According to r2SCAN+rVV10, antipolar Pbca-ZrO$_2$ with 6.25% of the host cations replaced by gadolinium and 1.56% of the oxygen sites left vacant to compensate (epitaxially strained to the (001) plane of the polar phase at -2% biaxial strain, in its own lowest-energy orientation, single Zr$_{30}$Gd$_2$O$_{63}$ SQS) has a volume per cation site of 34.08 Å³ and a mean in-plane stress (positive if tensile) of -0.1 GPa.
According to harmonic transition-state theory on optB88-vdW//rev-vdW-DF2, the reaction AlH2(N(CH3)2)* → AlH(N(CH3)2)* + H* on Al-terminated θ-CuAl2(001) (remark: the same calculation in rev-vdW-DF2 missed its lab check on barriers) has a log10 of the forward rate constant in s⁻¹ (200 °C) of 4.7, a log10 of the forward rate constant in s⁻¹ (300 °C) of 6.2, a log10 of the forward rate constant in s⁻¹ (400 °C) of 7.2, a log10 of the backward rate constant in s⁻¹ (300 °C, per site at unit coverages) of 6.8 and a log10 of the reaction probability per collision from the gas (300 °C) of 0.0.
At the r2SCAN + Boltzmann transport with electron-phonon scattering level, TeZr (space group P$\bar{6}$m2) (remark: this method missed its lab check; its Fermi surface is small, so slight doping could change this greatly) shows a phonon-limited resistivity at 295 K (along a) of 56.6 μΩ cm, a phonon-limited resistivity at 295 K (along c) of 25.4 μΩ cm, a phonon-limited resistivity at 295 K (from the conductivity's mean over directions) of 40.1 μΩ cm and an electron mean free path at 295 K, as ρλ over the phonon-limited resistivity of 37.5 nm.
According to r²SCAN, AlN (space group P6$_3$mc) (B4 phase, fixed isotropic pressure 4 GPa, tensile axis [0001], all other stresses relaxed, hydrostatic state as the reference for stress and strain) (remark: not checked against measurements) has an ideal tensile strength (first peak of the true stress) of 47.6 GPa and an engineering tensile strain at the peak stress of 17.5 %.
At the HSE06 on r2SCAN geometries level, a metal with a share of the trapped electrons at an O vacancy (charge 0) in amorphous InGaZnO4 of low density (5.24 g/cm³) (remark: such values missed their lab check; a learned potential made the glass; some sites aren't minima in HSE06; some sites include a lasting rearrangement of the glass) shows a size of the quadrupole coupling C_Q of ⁶⁷Zn (mean over 15 sites where that is Zn) of 32.7 MHz, a size of the quadrupole coupling C_Q of ⁶⁷Zn (lowest of 15 sites where that is Zn) of 6.7 MHz, a size of the quadrupole coupling C_Q of ⁶⁷Zn (highest of 15 sites where that is Zn) of 48.3 MHz, a scatter (1σ) of the size of the quadrupole coupling C_Q of ⁶⁷Zn (over 15 sites where that is Zn) of 11.6 MHz, a size of the quadrupole coupling C_Q of ⁶⁷Zn (mean over the 6 sites where it's bonded to 2 O) of 42.5 MHz and a size of the quadrupole coupling C_Q of ⁶⁷Zn (mean over the 8 sites where it's bonded to 3 O) of 25.4 MHz.
According to B2GP-PLYP-D3(BJ)//ωB97X-D3(BJ), the gas-phase dissociative ionization e⁻ + Ga(EtCp)Me → Ga(EtCp)⁺ + CH3 + 2 e⁻ (remark: not checked against measurements) has a thermochemical threshold energy at 0 K of 8.09 eV.
According to r²SCAN, Mg/V co-substituted wurtzite AlN with cation-site fractions of 33.3% Mg and 16.7% V (zero external stress, random alloy modelled by one Al$_{24}$Mg$_{16}$V$_8$N$_{48}$ SQS) (remark: the same calculation in r2SCAN+rVV10 missed its lab check) has an optical permittivity perpendicular to c of 5.81 and an optical permittivity along c of 6.30.
According to r2SCAN+rVV10//rev-vdW-DF2, Al(N(CH3)2)(CH3)2 adsorbed on Mo(111) (remark: the same calculation in rev-vdW-DF2 missed its lab check on binding energies) has a harmonic free energy of adsorption at 10 Pa (200 °C) of -2.59 eV, a harmonic free energy of adsorption at 10 Pa (300 °C) of -2.28 eV and a harmonic free energy of adsorption at 10 Pa (400 °C) of -1.97 eV.
According to ωB97X-D3(BJ), gaseous P4⁻ (doublet, anion of: tetraphosphorus) has a shortest P-P bond length of 2.140 Å and a longest P-P bond length of 2.729 Å.
According to PBEsol, the RuAl(110)-supported Ru_3 cluster (bare support) (lowest in energy among the flat-lying isomers) has a shortest Ru-Ru distance within the cluster of 2.39 Å, a shortest distance to a surface Ru atom of 2.36 Å, a net Bader charge on the cluster of -1.35 e, a net Hirshfeld spin moment on the cluster of 0.0 μB and an adhesion energy against the free cluster frozen in this shape (positive if bound) of 12.54 eV.
According to transition-state theory on r2SCAN+rVV10, one Cl2 molecule in amorphous SiOCN with 11% H (modelled as Si40O40N18C10H14) (at one cell's bottleneck, in a ring of 8 Si, 1 C, 2 N and 5 O atoms, centred 2.14 Å from the nearest atom of the undisturbed glass, closest contact Cl to H 2.41 Å) (remark: not checked against measurements; the glass is a bond-switching model; for the intact gas, which may also react with the glass; uncertain by an order of magnitude or more; a real film may be far more permeable) has a log10 of the permeability in mol/(m s Pa) (that cell's, dilute gas, 200 °C) of -22.5 and a log10 of the permeability in mol/(m s Pa) (that cell's, dilute gas, 400 °C) of -20.6.
At the BEEF-vdW on rescaled rev-vdW-DF2 geometries level, Mn-doped stepped Ir(211) (one dopant atom on the Ir site 4.6 Å below the surface) (remark: the same calculation in rev-vdW-DF2 missed its lab check on pure metals) shows a substitution energy (Mn taken from a free Mn atom, Ir returned to solid Ir) of -3.91 eV.
At the transition-state theory on optB88-vdW//r2SCAN+rVV10 level, tetrakis(tert-butoxo)hafnium adsorbed on a full inhibitor layer of 3-hexyne (bound by hexyne → C6H9* + ½ H2; 3.2 per nm²) on clean Ru(0001) surface (1.57 nm² surface unit cell, gas-phase pressure of 10 Pa) (remark: not checked against measurements; with estimated vibrations) shows a log10 of the equilibrium fractional coverage by the intact molecule, ignoring reactions (250 °C) of -5.3.
According to rev-vdW-DF2, In in place of one Ti atom 1.0 Å below the Si-terminated C54-TiSi2(111) surface (axes a < b < c, In relaxes off the site) (remark: the clean surface is partly reconstructed) has a height of In above the clean surface's top atoms of 1.30 Å, a displacement of In from the lattice site of 2.29 Å, a distance from In to the nearest Si of 2.81 Å, a Bader charge of In of 0.33 e and a largest displacement of a host atom of 0.28 Å.
According to r2SCAN+rVV10, one H2O molecule in non-crystalline Al$_2$O$_3$ (static geometry at the minimum-energy site of one simulation cell, centre 2.35 Å from the closest atom of the guest-free glass, closest contact H···O = 1.59 Å) (remark: a learned potential made the glass; bonds of the glass change; for the intact gas, which may also react with the glass) has a Bader charge of the molecule of -0.09 e, a longest bond length in the molecule of 1.022 Å, a largest displacement of an atom of the glass of 0.83 Å, a strain energy of the glass of 1.34 eV and a strain energy that stays once the gas is removed of 0.18 eV.
At the HSE06-D3(BJ)//r2SCAN+rVV10 level, the reaction O-H* + MoCl5 → O-MoCl4* + HCl on Cu$_2$O(100) slab with 5.6 bridge-bonded OH per nm² (native Cu oxide model) (1.43 nm² supercell) (remark: r2SCAN+rVV10 missed its lab check on barriers; a lower path may exist; an electron probably moves on adsorption; includes a rearrangement of the surface; its electronic state is in doubt) shows an activation barrier (from the adsorbed state) of 0.59 eV.
According to rev-vdW-DF2, splitting of Al(C$_2$H$_5$)$_3$Cl* into Al(C$_2$H$_5$)$_2$Cl* + C$_2$H$_5$* on the mixed aluminum/scandium-terminated Al$_3$Sc(111) surface (remark: this method missed its lab check) has an activation barrier from the adsorbed reactant of 0.43 eV.
According to HSE06, an In-on-Ge substitution in cristobalite-like GeSe$_2$ (space group I$\bar{4}$2d) (remark: a lower state may be missing; a charge may not be stable; the host's gap may be too narrow; not checked against measurements) has a transition level above valence band (+1/0) of 0.23 eV, a transition level below conduction band (+1/0) of 2.25 eV, a transition level above valence band (0/-1) of 0.31 eV and a transition level below conduction band (0/-1) of 2.17 eV.
According to HSE06, Ni_Se point defect in suspended monolayer 1T-PtSe$_2$ (remark: r2SCAN+rVV10 and HSE06 give different structures; such sites, shapes and spins missed their lab check) has a distance from the Ni atom to its nearest neighbour, Pt (charge +1) of 2.50 Å and a Bader charge of the Ni atom (charge +1) of 0.44 e.
At the HSE06 on r2SCAN geometries level, an O atom (bonded to 2 In and 2 Zn; 2.91 Å from the defect) at an O vacancy (charge 0; the missing O was bonded to 1 In, 1 Ga and 2 Zn; nearest metals Ga at 1.6 Å, Zn at 1.7 Å, In at 2.4 Å, Zn at 2.6 Å and Zn at 3.3 Å) in amorphous mixed oxide of indium, gallium and zinc in the atomic proportions 1:1:4 (remark: such values missed their lab check; a learned potential made the glass) shows a quadrupole coupling C_Q of ¹⁷O of 3.56 MHz.
According to r2SCAN+rVV10, hydroxylated wurtzite ZnO(0001), with 5.6 bridging OH per nm², after adsorbing 3.7 HF per nm² (1.08 nm² cell) (remark: a rebuilt layer, which a real surface needn't reach; the polar slab has an unscreened field) has a mean Bader charge (added F bonded to 1 Zn) of -0.79 e and a mean F-Zn bond length (added F bonded to 1 Zn) of 1.937 Å.
At the LDA level, wurtzite Zn$_{0.67}$Mg$_{0.33}$O with titanium substituted on 2.08% of cation sites and a compensating cation-vacancy concentration of 2.08% of cation sites (zero external stress, single Zn$_{30}$Mg$_{16}$TiO$_{48}$ SQS cell, lowest-lying free (unconstrained) switching path found, 48-f.u. cell) (remark: not checked against measurements) shows a switching barrier of 29.7 meV per formula unit.
According to RPBE, Rh2P (space group Fm-3m) (remark: not checked against measurements) has an electron-phonon coupling constant λ of 0.184, a transport electron-phonon coupling constant λ_tr of 0.171 and a logarithmic average phonon energy ω_log of 18.5 meV.
According to rev-vdW-DF2, cyclo[CCCH$_2$CH$_2$CHCHCH$_2$CH]* + O* → cyclo[CCCH$_2$CHCHCHCH$_2$CH]* + OH* on Rh(211) (remark: this method missed its lab check) has an activation barrier from the separately adsorbed reactants of 1.49 eV.
According to LDA, antipolar orthorhombic (Pbca) ZrO$_2$ co-doped with 3.12 cat.% Sc and 3.12 cat.% Ta (zero external stress, random alloy modelled by one Zr$_{30}$ScTaO$_{64}$ SQS) (remark: not checked against measurements) has a calculated band gap (counting any defect levels) of 3.63 eV.
At the HSE06 level, a Na-on-Li substitution in ferroelectric LiNbO$_3$ (remark: this charge state isn't settled) shows a distance from the Na atom to its nearest neighbour, O (charge +4) of 2.10 Å, a displacement of the Na atom from the lattice site (charge +4) of 0.31 Å, a distance from the Na atom to its nearest neighbour, O (charge 0) of 2.18 Å and a displacement of the Na atom from the lattice site (charge 0) of 0.14 Å.
According to transition-state theory with Eckart tunneling on ωB97M-V//ωB97X-D3(BJ), the gas-phase protolysis IrCp(CO)2 + HI → IrI(CO)2 + CpH (remark: this method missed its lab check on rates) has a log10 of the reaction probability per collision (100 °C, high-pressure limit) of -20.3, a log10 of the reaction probability per collision (200 °C, high-pressure limit) of -16.9, a log10 of the reaction probability per collision (300 °C, high-pressure limit) of -14.7 and a log10 of the reaction probability per collision (400 °C, high-pressure limit) of -13.2.
At the HISS + transition-state theory with a kT/h prefactor level, V_O near the a-Al$_2$O$_3$/a-InGaZnO$_4$ interface (2.0 Å into the amorphous Al2O3 from interface 1, total charge +2, reaction: H in the O vacancy + H on a nearby anion → the vacancy + H2) (remark: one path at one site in one model; not checked against measurements) shows a log10 of the zero-point-corrected forward rate per second (at 125 °C) of -7.1, a log10 of the zero-point-corrected forward rate per second (at 400 °C) of 1.3, a log10 of the zero-point-corrected reverse rate per second (at 125 °C) of 7.3 and a log10 of the zero-point-corrected reverse rate per second (at 400 °C) of 9.8.
According to ωB97M-V/SMD//B3LYP-D4, the F⁻-facilitated Si–Si hydrolysis step in aqueous silicon etching (cluster model Si(SiH$_3$)$_2$(OH)-SiH$_3$) (adduct-free direct pathway, 1 M etchant, 3 added explicit waters) (remark: this method missed its lab check) has an electronic energy of the reactant complex relative to the separated reactants of -48.3 kJ/mol, an electronic energy of the first transition state relative to the separated reactants (Si-O forms, Si-Si breaks and H transfer) of 26.5 kJ/mol, an electronic energy of the intermediate relative to the separated reactants (with the bond broken and a new group on the center) of 6.3 kJ/mol, an electronic energy of the second transition state relative to the separated reactants (H transfer) of 22.0 kJ/mol and an electronic energy of the product complex relative to the separated reactants of -124.0 kJ/mol.
According to scalar-relativistic r2SCAN, an isolated pair of neutral Ti and Mn atoms (lowest electronic state found, relative to the separate atoms) (remark: not checked against measurements; r2SCAN's free Ti atom has a configuration that isn't the lowest in CCSD(T)) has an interaction energy (1.4 Å apart) of 1.889 eV, an interaction energy (1.5 Å apart) of 0.205 eV, an interaction energy (1.6 Å apart) of -0.791 eV and an interaction energy (1.8 Å apart) of -1.338 eV.
According to PBEsol, Ni (space group Fm$\bar{3}$m) (pure shear stress on the (111) plane in the [11$\bar{2}$] direction) has a true shear stress (at 15.8% shear strain) of 6.07 GPa and a true shear stress (at 17.5% shear strain) of 5.86 GPa.
According to LAK ΔSCF on r2SCAN geometries, an O atom (bonded to 1 H at 0.97 Å, 1 Ti at 2.20 Å and 2 Hf at 2.33 to 2.35 Å; bonded to the added H; 2.1 Å into the amorphous HfO2 from the electrode's outer plane) at H on O's site (2.6 Å into the amorphous HfO2 from the electrode's outer plane) in a stack of amorphous HfO2 between TiN(001) electrodes with 5.2 more O per nm² (remark: atoms' shifts narrowly missed their lab check; one small model of the interface; the stack has a lower, rebuilt form; atoms move off their sites; the shift's zero is unsure by a few tenths of an eV) has a core-level O 1s binding-energy shift (relative to the mean line 3 to 5.5 Å from the metal in the amorphous HfO2 without the defect) of 2.02 eV.